Relaxed structures from a DFT study of one Re atom on free-standing monolayer 1H-MoS2 with Re in place of one Mo

They can include metastable forms and reference structures, such as a clean host or a free molecule. Learned potentials proposed many of the starting structures, and made any amorphous part.

A slab (Mo26Re2S54), relaxed in r2SCAN+rVV10:
82
Lattice="14.2758 8.2421 0 -14.2758 8.2421 0 0 0 17" pbc="T T F"
S -0.008 1.81 6.383
S -4.761 4.58 6.364
S -1.588 4.566 6.37
S 1.584 4.574 6.363
S 4.763 4.578 6.363
S -12.703 7.333 6.401
S -9.529 7.332 6.373
S -6.351 7.33 6.365
S -3.171 7.325 6.372
S -0.004 7.324 6.372
S 3.175 7.323 6.364
S 6.353 7.33 6.373
S 9.524 7.328 6.395
S -11.101 10.07 6.369
S -7.923 10.079 6.371
S -4.752 10.082 6.381
S -1.588 10.067 6.388
S 1.58 10.075 6.378
S 4.75 10.077 6.37
S 7.929 10.071 6.372
S 11.105 10.066 6.379
S -6.332 12.825 6.382
S -0.021 12.83 6.443
S 3.157 12.824 6.38
S 6.339 12.821 6.364
S -3.147 12.839 6.451
S -1.561 15.546 6.473
Mo -1.587 2.74 7.935
Mo 1.588 2.747 7.921
Mo 4.761 2.749 7.924
Mo -4.764 2.755 7.925
Mo -9.516 5.497 7.924
Mo -6.349 5.496 7.919
Mo -3.175 5.489 7.924
Mo 0 5.487 7.923
Mo 3.173 5.489 7.919
Mo 6.34 5.495 7.926
Mo -11.108 8.249 7.942
Mo -7.936 8.245 7.925
Mo -4.765 8.236 7.924
Mo -1.587 8.233 7.94
Mo 1.591 8.232 7.924
Mo 4.758 8.242 7.924
Mo 7.931 8.248 7.943
Re -14.236 8.255 7.942
Mo -6.342 10.992 7.936
Mo -3.152 10.962 7.949
Mo -0.016 10.957 7.946
Mo 3.167 10.99 7.933
Mo 6.34 10.992 7.923
Mo 9.502 5.525 7.956
Mo 11.081 8.248 7.954
Mo -1.583 13.728 7.995
Mo 1.597 13.767 7.952
S 0.014 1.827 9.478
S 3.177 1.844 9.487
S -3.19 1.852 9.495
S -7.931 4.58 9.479
S -4.765 4.585 9.48
S -1.587 4.576 9.482
S 1.587 4.577 9.478
S 4.755 4.579 9.48
S 7.909 4.583 9.493
S -12.702 7.346 9.509
S -9.516 7.328 9.485
S -6.352 7.324 9.479
S -3.18 7.316 9.484
S 0.006 7.313 9.484
S 3.176 7.318 9.478
S 6.338 7.327 9.485
S 9.508 7.34 9.523
S -7.933 10.074 9.484
S -4.763 10.053 9.489
S -1.584 10.052 9.519
S 1.593 10.05 9.488
S 4.758 10.072 9.482
S 7.924 10.086 9.486
S 3.19 12.826 9.487
S 12.686 7.5 9.734
S -3.309 12.746 9.704
S 0.13 12.746 9.688
Re -1.593 13.758 10.637

A slab (Mo26Re2S54, net moment 2 μB), relaxed in r2SCAN+rVV10:
82
Lattice="14.2758 8.2421 0 -14.2758 8.2421 0 0 0 17" pbc="T T F"
S -0.002 2.146 6.753
S -12.418 7.168 6.754
S 12.417 7.169 6.754
S -7.915 4.569 6.94
S -4.76 4.583 6.942
S -1.61 4.634 6.945
S 1.606 4.634 6.944
S 4.758 4.583 6.941
S 7.913 4.57 6.939
S -9.46 7.317 6.945
S -6.331 7.319 6.94
S -3.175 7.343 6.94
S -0.001 7.345 6.939
S 3.173 7.343 6.94
S 6.328 7.319 6.94
S 9.458 7.318 6.945
S -7.928 10.072 6.941
S -4.773 10.064 6.94
S -1.591 10.072 6.941
S 1.588 10.071 6.942
S 4.771 10.064 6.94
S 7.926 10.072 6.941
S -3.21 12.775 6.945
S 3.208 12.774 6.945
S -3.187 1.839 6.962
S 3.184 1.838 6.962
S -0.001 12.807 6.963
Re 0 0 7.36
Mo -4.769 2.753 8.5
Mo -1.607 2.813 8.5
Mo 1.604 2.813 8.5
Mo 4.766 2.752 8.5
Mo -9.489 5.477 8.501
Mo -6.339 5.491 8.501
Mo -3.184 5.523 8.5
Mo -0.002 5.529 8.5
Mo 3.181 5.523 8.5
Mo 6.336 5.491 8.5
Mo 9.487 5.478 8.5
Mo -11.038 8.226 8.5
Mo -7.902 8.237 8.501
Mo -4.76 8.242 8.501
Mo 1.586 8.25 8.5
Mo 4.757 8.242 8.5
Mo 7.9 8.237 8.5
Mo 11.036 8.227 8.5
Mo -1.588 8.25 8.5
Mo -6.353 10.985 8.5
Mo -3.193 10.966 8.501
Mo -0.001 10.979 8.5
Mo 3.191 10.966 8.501
Mo 6.35 10.985 8.501
Mo -1.634 13.687 8.501
Mo 1.633 13.687 8.5
Re -0.001 -0.001 9.637
S -3.186 1.839 10.038
S 3.184 1.839 10.038
S -0.001 12.806 10.038
S -7.916 4.569 10.062
S -4.76 4.583 10.059
S -1.609 4.633 10.056
S 1.606 4.633 10.056
S 4.758 4.583 10.059
S 7.913 4.57 10.061
S -9.46 7.318 10.056
S -6.331 7.319 10.061
S -3.175 7.343 10.061
S -0.001 7.345 10.061
S 3.173 7.343 10.061
S 6.328 7.319 10.061
S 9.458 7.318 10.056
S -7.929 10.072 10.059
S -4.774 10.064 10.061
S -1.591 10.071 10.06
S 1.588 10.071 10.059
S 4.771 10.064 10.061
S 7.926 10.072 10.059
S -3.21 12.775 10.056
S 3.208 12.774 10.056
S -0.001 2.145 10.246
S -12.418 7.169 10.247
S 12.416 7.17 10.247

A slab (Mo26Re2S54, net moment 2 μB), relaxed in r2SCAN+rVV10:
82
Lattice="14.2758 8.2421 0 -14.2758 8.2421 0 0 0 17" pbc="T T F"
S 0 1.927 6.384
S -12.637 7.32 6.439
S 12.633 7.32 6.439
S -1.595 10.038 6.447
S 1.592 10.038 6.448
S -3.19 12.808 6.438
S -0.002 12.754 6.377
S 3.188 12.809 6.438
S -4.762 4.554 6.499
S -1.602 4.568 6.485
S 1.6 4.568 6.485
S 4.76 4.554 6.499
S -9.563 7.341 6.549
S -6.354 7.31 6.494
S -3.179 7.304 6.485
S -0.001 7.305 6.479
S 3.177 7.304 6.486
S 6.352 7.31 6.495
S 9.561 7.341 6.549
S -11.093 10.001 6.541
S 11.091 10.001 6.54
S -7.935 10.058 6.497
S -4.768 10.055 6.476
S 4.765 10.055 6.476
S 7.933 10.058 6.496
S -6.342 12.812 6.491
S 6.339 12.812 6.491
Re -0.002 16.466 7.77
Mo -1.519 13.702 7.918
Mo 1.516 13.702 7.917
Mo -1.593 2.725 8.028
Mo 1.591 2.726 8.028
Mo -3.175 5.478 8.049
Mo -0.001 5.475 8.036
Mo 3.173 5.479 8.05
Mo -4.757 8.23 8.041
Mo -1.587 8.228 8.03
Mo 1.585 8.228 8.03
Mo 4.755 8.23 8.041
Mo -6.34 10.976 8.044
Mo -3.165 10.981 8.008
Mo -0.001 10.965 7.974
Mo 3.163 10.981 8.008
Mo 6.338 10.976 8.044
Mo -4.751 13.728 8.049
Mo 4.749 13.728 8.049
Mo -6.351 5.478 8.051
Mo 6.348 5.478 8.051
Mo -7.924 8.235 8.061
Mo 7.922 8.235 8.061
Mo -9.511 10.972 8.063
Mo 9.509 10.972 8.063
Mo -11.146 8.193 8.17
Mo 11.143 8.193 8.169
S -0.001 1.677 9.477
S -3.099 12.837 9.529
S 3.097 12.838 9.529
S -3.17 1.851 9.627
S 3.168 1.852 9.627
S -4.763 4.57 9.611
S -1.578 4.55 9.595
S 1.576 4.551 9.595
S 4.761 4.571 9.611
S -9.469 7.292 9.622
S -6.332 7.312 9.606
S -3.166 7.319 9.597
S -0.001 7.314 9.587
S 3.164 7.32 9.597
S 6.33 7.312 9.606
S 9.467 7.292 9.622
S -7.918 10.065 9.617
S -4.736 10.073 9.588
S -1.571 10.087 9.566
S 1.568 10.087 9.566
S 4.734 10.073 9.588
S 7.916 10.065 9.616
S -6.333 12.803 9.604
S 6.331 12.803 9.604
S -0.001 13.071 9.65
Re 0 15.385 9.891
S -12.224 7.462 10.623
S 12.223 7.461 10.623

A slab (Mo26Re2S54), relaxed in r2SCAN+rVV10:
82
Lattice="14.2758 8.2421 0 -14.2758 8.2421 0 0 0 17" pbc="T T F"
S 12.717 7.701 6.778
S -3.486 12.63 6.753
S 0.309 12.633 6.751
S 3.172 1.841 6.971
S -3.196 1.907 6.972
S 0.029 1.903 6.978
S -4.766 4.6 6.977
S -1.587 4.606 6.975
S 1.59 4.601 6.977
S 4.743 4.571 6.976
S 7.859 4.563 6.972
S -12.708 7.34 6.997
S -9.529 7.323 6.974
S -6.372 7.313 6.975
S -3.182 7.322 6.974
S 0.006 7.323 6.975
S 3.194 7.312 6.978
S 6.349 7.323 6.977
S 9.521 7.329 6.987
S -4.812 10.011 6.969
S 1.634 10.013 6.974
S -7.956 10.06 6.971
S -1.589 10.055 6.981
S 4.781 10.059 6.975
S 7.934 10.078 6.976
S 3.237 12.807 6.975
S 6.356 12.811 6.977
Mo -1.592 13.739 7.326
Re 0.024 0.109 8.514
Mo 4.749 2.743 8.536
Mo -4.769 2.782 8.537
Mo -1.583 2.789 8.533
Mo 1.599 2.781 8.536
Mo -9.495 5.488 8.535
Mo -6.353 5.495 8.539
Mo -3.177 5.504 8.536
Mo 0.001 5.505 8.537
Mo 3.175 5.492 8.54
Mo 6.316 5.486 8.536
Mo 9.45 5.462 8.514
Mo -7.952 8.236 8.535
Mo -4.789 8.213 8.533
Mo -1.588 8.231 8.527
Mo 1.611 8.213 8.536
Mo 4.773 8.234 8.538
Mo 7.935 8.245 8.53
Mo -11.112 8.251 8.527
Mo 11.101 8.324 8.517
Mo -3.231 10.928 8.512
Mo 0.051 10.933 8.514
Mo -6.381 10.966 8.53
Mo 3.204 10.968 8.533
Mo 6.353 10.983 8.538
Mo 1.645 13.707 8.515
Re -1.59 13.742 9.612
S 1.562 15.579 10.041
S 3.171 1.833 10.095
S -3.19 1.887 10.089
S 0.022 1.881 10.082
S -4.764 4.599 10.099
S -1.588 4.601 10.097
S 1.587 4.598 10.1
S 4.747 4.569 10.1
S 7.88 4.566 10.085
S -9.535 7.326 10.091
S -6.371 7.318 10.097
S -3.179 7.328 10.09
S 0 7.328 10.093
S 3.192 7.316 10.1
S 6.355 7.323 10.093
S 9.527 7.324 10.055
S -4.797 10.026 10.083
S 1.619 10.029 10.085
S -7.951 10.062 10.096
S -1.59 10.064 10.056
S 4.776 10.062 10.098
S 7.936 10.072 10.094
S 3.217 12.812 10.085
S 6.352 12.812 10.098
S 12.715 7.636 10.224
S -3.43 12.66 10.24
S 0.254 12.664 10.249

A slab (Mo26Re2S54, net moment 2 μB), relaxed in r2SCAN+rVV10:
82
Lattice="14.2758 8.2421 0 -14.2758 8.2421 0 0 0 17" pbc="T T F"
S -0.004 2 5.949
S 1.605 4.667 6.047
S -4.821 10.018 6.042
S -3.288 12.747 5.957
S 3.175 1.843 6.065
S -4.766 4.545 6.103
S -1.602 4.612 6.077
S 4.769 4.597 6.069
S 7.912 4.577 6.072
S -9.558 7.326 6.106
S -6.384 7.288 6.088
S -3.194 7.312 6.073
S 6.387 7.345 6.102
S 9.604 7.338 6.116
S 0.008 7.353 6.073
S 3.202 7.366 6.088
S -1.592 10.05 6.07
S 11.138 10.013 6.123
S -7.955 10.053 6.07
S 1.592 10.073 6.108
S 4.772 10.085 6.117
S 7.959 10.063 6.125
S 0.03 12.751 6.069
S 3.152 12.82 6.125
S 6.325 12.809 6.12
S 1.566 15.571 6.119
S -1.437 15.528 6.233
Re 0.127 0.324 7.575
Mo -1.549 2.783 7.629
Mo 1.59 2.844 7.588
Mo 4.754 2.761 7.623
Mo -3.186 5.497 7.641
Mo 0.005 5.532 7.622
Mo 3.19 5.53 7.627
Mo 6.35 5.498 7.637
Mo -7.958 8.233 7.647
Mo -4.794 8.216 7.626
Mo -1.602 8.231 7.627
Mo -11.139 8.269 7.649
Mo -3.241 10.934 7.585
Mo -6.37 10.969 7.617
Mo -1.687 13.481 7.562
Mo -4.755 13.707 7.621
Mo -6.354 5.474 7.661
Mo 1.595 8.248 7.651
Mo 7.985 8.228 7.669
Mo 11.21 8.187 7.692
Mo 4.787 8.252 7.661
Mo -0.019 10.965 7.654
Mo 3.174 10.988 7.678
Mo 6.357 10.981 7.678
Mo 9.554 10.965 7.672
Mo 1.561 13.686 7.696
Mo 4.733 13.739 7.677
Re -0.873 15.195 9.146
S -3.096 1.792 9.215
S 3.156 1.886 9.173
S 0.048 1.984 9.201
S -4.747 4.566 9.215
S -1.582 4.611 9.185
S 1.601 4.637 9.176
S 4.762 4.588 9.185
S -9.556 7.349 9.213
S -6.366 7.314 9.202
S -3.193 7.326 9.187
S -0.01 7.338 9.192
S 3.192 7.337 9.204
S 6.38 7.316 9.211
S 9.603 7.283 9.213
S -4.799 10.041 9.173
S -1.643 10.048 9.172
S -7.949 10.076 9.186
S 1.574 10.062 9.218
S 4.771 10.067 9.231
S 7.966 10.057 9.228
S -3.244 12.719 9.176
S -6.35 12.804 9.178
S 3.17 12.809 9.244
S 6.338 12.819 9.227
S 1.497 15.572 9.233
S -0.05 12.814 9.271
S 12.579 7.335 11.051

A slab (Mo26Re2S54, net moment 2 μB), relaxed in r2SCAN+rVV10:
82
Lattice="14.2758 8.2421 0 -14.2758 8.2421 0 0 0 17" pbc="T T F"
S -12.104 7.109 6.558
S 12.102 7.109 6.559
S -0.001 12.869 6.8
S -1.618 10.056 6.949
S 1.616 10.056 6.949
S -3.374 12.696 6.893
S 3.372 12.696 6.893
S -7.853 4.557 7.038
S 7.851 4.557 7.038
S -9.385 7.325 7.034
S -3.184 7.324 7.039
S -0.001 7.32 7.02
S 3.182 7.324 7.039
S 9.382 7.325 7.034
S -4.82 10.032 7.028
S 4.818 10.032 7.028
S -3.15 1.877 7.074
S 3.148 1.878 7.074
S -4.74 4.58 7.07
S -1.583 4.587 7.09
S 1.58 4.587 7.09
S 4.738 4.58 7.07
S -6.326 7.311 7.064
S 6.324 7.311 7.064
S -7.952 10.073 7.064
S 7.95 10.073 7.065
S -0.001 1.797 7.196
Re -0.001 15.461 7.176
Mo -1.783 13.684 8.313
Mo 1.781 13.685 8.314
Mo -0.001 11.024 8.433
Mo -11.054 8.223 8.519
Mo 11.052 8.223 8.519
Mo -3.206 10.971 8.529
Mo 3.204 10.971 8.529
Mo -4.75 2.752 8.628
Mo 4.748 2.752 8.628
Mo -6.321 5.489 8.627
Mo -3.171 5.522 8.622
Mo -0.001 5.532 8.627
Mo 3.169 5.522 8.622
Mo 6.319 5.489 8.627
Mo -7.897 8.242 8.624
Mo -4.759 8.237 8.609
Mo 4.756 8.237 8.609
Mo 7.895 8.242 8.624
Mo -1.584 8.267 8.556
Mo 1.582 8.267 8.556
Mo -6.368 10.983 8.609
Mo 6.366 10.983 8.609
Mo -4.816 13.702 8.557
Mo 4.814 13.702 8.557
Mo -1.582 2.795 8.691
Mo 1.58 2.795 8.691
Re -0.002 0.274 8.98
S -0.001 12.921 9.858
S -1.653 15.483 10.041
S 1.65 15.484 10.041
S -9.518 7.307 10.121
S 9.516 7.306 10.121
S -0.001 7.395 10.138
S -4.747 10.083 10.142
S -1.546 10.143 10.053
S 1.544 10.143 10.053
S 4.745 10.083 10.142
S -3.171 12.815 10.065
S 3.169 12.815 10.065
S -4.741 4.584 10.188
S 4.739 4.584 10.188
S -1.603 4.659 10.2
S 1.601 4.659 10.2
S -6.326 7.323 10.187
S 6.324 7.323 10.187
S -3.147 7.373 10.156
S 3.145 7.373 10.156
S -11.087 10.028 10.165
S 11.085 10.028 10.166
S -7.936 10.075 10.183
S 7.933 10.075 10.183
S -6.355 12.814 10.165
S 6.352 12.814 10.165
S -0.001 2.142 10.442

A slab (Mo26Re2S54), relaxed in r2SCAN+rVV10:
82
Lattice="14.2758 8.2421 0 -14.2758 8.2421 0 0 0 17" pbc="T T F"
S -0.001 2.146 6.753
S -12.419 7.17 6.753
S 12.417 7.169 6.754
S -7.915 4.57 6.939
S -4.76 4.583 6.941
S -1.609 4.634 6.944
S 1.607 4.634 6.944
S 4.758 4.583 6.941
S 7.914 4.569 6.939
S -9.46 7.318 6.944
S -6.331 7.32 6.939
S -3.175 7.343 6.939
S -0.001 7.346 6.938
S 3.173 7.343 6.939
S 6.329 7.319 6.939
S 9.458 7.318 6.944
S -7.928 10.072 6.941
S -4.774 10.064 6.939
S -1.591 10.071 6.941
S 1.588 10.071 6.94
S 4.771 10.064 6.939
S 7.926 10.072 6.941
S -3.21 12.775 6.944
S 3.208 12.775 6.944
S -3.186 1.839 6.962
S 3.184 1.839 6.962
S -0.001 12.807 6.962
Re -0.001 0 7.362
Mo -4.769 2.753 8.5
Mo -1.607 2.814 8.5
Mo 1.605 2.814 8.5
Mo 4.767 2.753 8.5
Mo -9.489 5.478 8.5
Mo -6.339 5.492 8.5
Mo -3.184 5.524 8.5
Mo -0.001 5.529 8.499
Mo 3.182 5.524 8.5
Mo 6.337 5.492 8.5
Mo 9.487 5.478 8.5
Mo -11.038 8.226 8.5
Mo -7.902 8.237 8.5
Mo -4.76 8.242 8.5
Mo 4.758 8.242 8.499
Mo 7.9 8.237 8.5
Mo 11.036 8.226 8.5
Mo -1.588 8.25 8.499
Mo 1.586 8.25 8.499
Mo -6.352 10.985 8.5
Mo -3.193 10.966 8.5
Mo -0.001 10.979 8.499
Mo 3.191 10.966 8.499
Mo 6.35 10.985 8.499
Mo -1.634 13.687 8.5
Mo 1.632 13.687 8.5
Re -0.001 0 9.639
S -3.186 1.839 10.038
S 3.184 1.839 10.038
S -0.001 12.806 10.038
S -7.916 4.569 10.061
S -4.76 4.583 10.059
S -1.609 4.634 10.055
S 1.607 4.634 10.056
S 4.758 4.583 10.059
S 7.913 4.57 10.061
S -9.46 7.318 10.056
S -6.331 7.319 10.061
S -3.175 7.343 10.061
S -0.001 7.346 10.06
S 3.173 7.343 10.06
S 6.328 7.32 10.061
S 9.458 7.318 10.056
S -7.928 10.072 10.059
S -4.773 10.064 10.061
S -1.59 10.071 10.059
S 1.589 10.071 10.058
S 4.771 10.064 10.06
S 7.926 10.072 10.059
S -3.21 12.775 10.056
S 3.208 12.775 10.055
S -0.001 2.146 10.247
S -12.418 7.169 10.247
S 12.417 7.169 10.247

A slab (Mo26Re2S54), relaxed in r2SCAN+rVV10:
82
Lattice="14.2758 8.2421 0 -14.2758 8.2421 0 0 0 17" pbc="T T F"
S -12.574 7.334 5.949
S 0.056 12.811 7.73
S 3.101 1.789 7.786
S -3.151 1.884 7.828
S -0.043 1.982 7.799
S -4.757 4.586 7.815
S -1.596 4.635 7.824
S 1.587 4.609 7.816
S 4.752 4.563 7.785
S -9.598 7.28 7.787
S -6.375 7.314 7.79
S -3.186 7.334 7.796
S 0.015 7.336 7.808
S 3.198 7.323 7.813
S 6.371 7.312 7.799
S 9.561 7.346 7.787
S 1.648 10.045 7.828
S 4.804 10.039 7.827
S -7.961 10.054 7.773
S -4.766 10.065 7.769
S -1.569 10.059 7.783
S 7.954 10.074 7.814
S 3.249 12.717 7.825
S -6.333 12.817 7.773
S -3.164 12.807 7.756
S 6.355 12.801 7.823
S -1.491 15.569 7.767
Re 0.878 15.193 7.854
Mo 6.36 5.471 9.339
Mo -11.206 8.184 9.309
Mo -7.98 8.226 9.332
Mo -4.782 8.25 9.34
Mo -1.59 8.245 9.35
Mo -9.549 10.963 9.328
Mo -6.352 10.979 9.322
Mo -3.169 10.985 9.323
Mo 0.024 10.962 9.346
Mo -4.728 13.736 9.323
Mo -1.556 13.683 9.305
Re -0.122 0.322 9.425
Mo -4.748 2.758 9.377
Mo -1.585 2.841 9.412
Mo 1.554 2.781 9.371
Mo -6.345 5.496 9.364
Mo -3.185 5.528 9.374
Mo 0 5.529 9.379
Mo 3.191 5.494 9.36
Mo 1.607 8.229 9.374
Mo 4.799 8.213 9.375
Mo 7.964 8.23 9.353
Mo 11.144 8.266 9.351
Mo 3.247 10.931 9.416
Mo 6.375 10.966 9.384
Mo 1.692 13.479 9.439
Mo 4.76 13.704 9.38
S 1.442 15.525 10.768
S -3.17 1.841 10.935
S 4.771 4.542 10.897
S -7.907 4.575 10.929
S -4.764 4.595 10.931
S 1.607 4.61 10.923
S -9.599 7.335 10.885
S -6.382 7.343 10.898
S 3.2 7.31 10.928
S 6.39 7.285 10.912
S 9.563 7.323 10.894
S -3.197 7.364 10.912
S -0.003 7.35 10.928
S -11.133 10.01 10.878
S 1.597 10.047 10.931
S -7.954 10.061 10.875
S -4.768 10.083 10.884
S -1.587 10.07 10.893
S 7.961 10.05 10.93
S -0.026 12.748 10.932
S -6.32 12.806 10.88
S -3.147 12.818 10.875
S -1.56 15.568 10.881
S -1.6 4.665 10.954
S 4.826 10.015 10.958
S 3.293 12.744 11.044
S 0.009 1.997 11.051

A slab (Mo26Re2S54, net moment 2 μB), relaxed in r2SCAN+rVV10:
82
Lattice="14.2758 8.2421 0 -14.2758 8.2421 0 0 0 17" pbc="T T F"
S -0.054 2.332 6.565
S -3.227 1.911 6.795
S -1.64 4.821 6.824
S -12.87 7.691 6.758
S -1.683 15.506 6.788
S -4.779 4.626 6.889
S 4.735 4.566 6.924
S 1.608 4.739 6.871
S -6.395 7.321 6.941
S 6.349 7.28 6.933
S 9.477 7.299 6.859
S -3.209 7.423 6.923
S -7.985 10.03 6.938
S 7.921 10.048 6.914
S -11.121 10.06 6.901
S -4.801 10.06 6.944
S -3.274 12.718 6.867
S -6.391 12.777 6.915
S -9.593 7.218 7.013
S 0.011 7.437 6.95
S 3.189 7.363 6.975
S 4.82 9.998 7.008
S -1.552 10.12 7.006
S 6.362 12.775 6.997
S 1.644 10.085 7.084
S 3.287 12.662 7.127
S 0.12 12.847 7.119
Re -0.294 0.61 8.027
Mo 1.523 2.869 8.342
Mo -1.636 2.979 8.317
Mo 11.084 8.264 8.335
Mo -4.752 2.767 8.417
Mo -3.204 5.582 8.447
Mo -0.023 5.586 8.445
Mo 4.7 2.733 8.474
Mo -6.318 5.487 8.496
Mo 3.178 5.518 8.488
Mo 6.331 5.451 8.484
Mo -11.187 8.204 8.49
Mo -7.981 8.206 8.507
Mo 4.821 8.173 8.541
Mo 7.956 8.204 8.466
Mo -4.809 8.252 8.498
Mo -1.614 8.275 8.517
Mo 6.413 10.927 8.541
Mo -6.394 10.963 8.49
Mo -3.225 10.969 8.524
Mo -1.828 13.583 8.488
Mo -4.797 13.708 8.456
Re 0.341 14.828 8.468
Mo 1.603 8.237 8.568
Mo 0.008 10.944 8.642
Mo 4.848 13.625 8.639
Mo 3.331 10.825 8.672
Mo 1.98 13.23 8.951
S -0.085 1.99 9.842
S 12.81 7.42 9.833
S -3.13 1.873 9.899
S 3.045 1.824 9.974
S 4.731 4.544 10.043
S -4.719 4.573 10.013
S 1.552 4.609 9.985
S -1.621 4.674 9.985
S 9.591 7.337 9.975
S 8.035 10.028 10.035
S -7.999 10.055 10.042
S -6.372 12.796 10.036
S -7.774 4.519 10.115
S -9.546 7.32 10.076
S -6.376 7.316 10.057
S -0.031 7.331 10.072
S 3.202 7.283 10.095
S 6.418 7.251 10.06
S -3.219 7.353 10.052
S -1.639 10.046 10.12
S -4.827 10.056 10.066
S -3.309 12.783 10.111
S 4.937 9.91 10.162
S 1.619 9.988 10.187
S -0.114 12.744 10.194
S 1.78 15.299 10.216
S 3.595 12.531 10.435

A slab (Mo26Re2S54, net moment 2 μB), relaxed in r2SCAN+rVV10:
82
Lattice="14.2758 8.2421 0 -14.2758 8.2421 0 0 0 17" pbc="T T F"
S 1.727 15.476 5.949
S -1.6 4.705 5.957
S -3.196 7.397 6.043
S 3.232 12.749 6.047
S 3.096 1.821 6.123
S 1.546 4.487 6.116
S 4.728 4.549 6.125
S -4.783 4.585 6.07
S 7.923 4.591 6.121
S -9.487 7.312 6.078
S -6.353 7.341 6.073
S 0.001 7.332 6.072
S 3.161 7.269 6.103
S 6.341 7.297 6.117
S 9.52 7.333 6.125
S 12.695 7.332 6.118
S 1.59 10.044 6.07
S 4.772 10.017 6.089
S -7.964 10.086 6.104
S -4.779 10.116 6.088
S -1.599 10.094 6.071
S 7.92 10.058 6.108
S 11.021 10.071 6.069
S -3.159 12.846 6.106
S 0.002 12.802 6.065
S 6.357 12.79 6.073
S -0.116 1.712 6.234
Mo -1.764 2.952 7.562
Mo -6.353 5.503 7.627
Mo -0.035 5.495 7.622
Mo -3.193 5.571 7.585
Mo -11.098 8.181 7.629
Mo -7.929 8.242 7.641
Mo 1.58 8.225 7.637
Mo -4.77 8.275 7.626
Mo -1.599 8.263 7.617
Mo 3.187 10.945 7.627
Mo -3.174 11.007 7.647
Mo 0.007 10.976 7.624
Mo -1.552 13.743 7.649
Mo 1.661 13.674 7.588
Mo 4.782 13.703 7.622
Re 0.211 16.201 7.575
Mo 1.478 2.671 7.692
Mo -4.778 2.765 7.654
Mo 3.127 5.444 7.669
Mo 6.325 5.477 7.679
Mo 9.525 5.505 7.677
Mo 4.746 8.201 7.661
Mo 7.922 8.23 7.678
Mo 11.065 8.278 7.696
Mo -9.563 10.959 7.672
Mo -6.365 10.997 7.662
Mo 6.339 10.968 7.651
Re -0.686 1.389 9.146
S 1.499 4.515 9.214
S 4.72 4.546 9.228
S -4.76 4.63 9.172
S -1.646 4.681 9.176
S -9.498 7.296 9.185
S -6.342 7.333 9.187
S -0.019 7.328 9.178
S 3.139 7.29 9.211
S 6.326 7.308 9.231
S 9.502 7.324 9.245
S -3.187 7.366 9.174
S 12.731 7.391 9.232
S -11.183 10.016 9.215
S 4.751 10.041 9.204
S -7.955 10.059 9.216
S -4.765 10.087 9.202
S -1.581 10.077 9.187
S 1.586 10.055 9.186
S 7.92 10.079 9.218
S -6.35 12.816 9.227
S -3.14 12.833 9.213
S 0.049 12.797 9.173
S 3.209 12.768 9.176
S 6.353 12.812 9.193
S 1.688 15.439 9.201
S -3.16 1.868 9.27
S 0.056 1.91 11.051

A slab (Mo26Re2S54, net moment 2 μB), relaxed in r2SCAN+rVV10:
82
Lattice="14.2758 8.2421 0 -14.2758 8.2421 0 0 0 17" pbc="T T F"
S 1.882 15.38 6.532
S 0.019 1.887 6.724
S 1.595 4.598 6.732
S -1.568 4.764 6.723
S -9.358 7.229 6.725
S -11.045 10.059 6.682
S -4.712 4.573 6.828
S 4.737 4.559 6.779
S -6.271 7.306 6.79
S 3.132 7.345 6.806
S 6.235 7.251 6.846
S -3.152 7.41 6.802
S 0.005 7.434 6.781
S -7.887 10.06 6.756
S -4.724 10.13 6.832
S 1.599 10.141 6.842
S 3.279 12.729 6.8
S 7.938 4.615 6.91
S 4.838 10.047 6.892
S -1.58 10.173 6.859
S 6.444 12.701 6.862
S -0.063 12.875 6.895
S -1.466 15.537 6.9
S 8.004 9.938 7.041
S -3.211 12.923 6.998
S -3.064 1.869 7.051
S 9.501 7.401 7.292
Re -13.81 8.115 8.061
Mo 1.623 2.726 8.238
Mo -10.968 8.178 8.217
Mo 3.132 5.471 8.331
Mo 0.032 5.587 8.315
Mo -7.874 8.218 8.311
Mo -9.519 10.942 8.292
Mo 1.7 13.724 8.301
Mo -1.495 3.1 8.363
Mo -9.428 5.443 8.353
Mo 6.233 5.428 8.421
Mo -6.286 5.5 8.385
Mo -3.14 5.595 8.372
Mo 4.676 8.195 8.415
Mo -4.737 8.279 8.364
Mo -1.573 8.313 8.371
Mo 1.57 8.292 8.365
Mo -6.371 10.959 8.375
Mo -3.176 11.022 8.449
Mo 3.222 10.969 8.408
Mo 0.024 11.052 8.422
Mo -4.693 2.885 8.515
Mo 6.416 10.92 8.484
Mo 7.623 8.011 8.593
Re 12.509 8.848 8.583
Mo -4.851 13.669 8.615
Mo -1.642 13.783 8.552
Mo 10.114 8.472 9.277
S 0.031 1.635 9.787
S 1.565 4.517 9.849
S -12.542 7.303 9.795
S -11.098 10.005 9.8
S 4.648 4.47 9.908
S -9.45 7.305 9.857
S 3.069 7.284 9.927
S -6.322 7.35 9.91
S -3.155 7.41 9.929
S 0.014 7.386 9.912
S -7.967 10.019 9.883
S 3.24 12.821 9.913
S -7.867 4.568 9.962
S -4.714 4.719 10.002
S -1.509 4.812 9.96
S 4.769 10.034 9.993
S -4.785 10.066 9.951
S -1.556 10.107 9.97
S 1.605 10.102 9.958
S -6.505 12.663 10.012
S 0.071 12.911 9.972
S -3.005 2.187 10.142
S 6.029 7.165 10.078
S 8.073 9.92 10.083
S -3.185 12.758 10.09
S 12.098 7.337 10.303
S 8.924 6.951 10.467
